crystal & space group & theory & remark & energy of mixing from MnSb and MnAs in the P63/mmc structure [meV/atom] \\
\hline
ordered MnSb$_{0.25}$As$_{0.75}$ & P$\bar{6}$m2, No. 187 & DFT-r2SCAN & doubtful: it includes the strain energy of another functional's geometry & 26.32 \\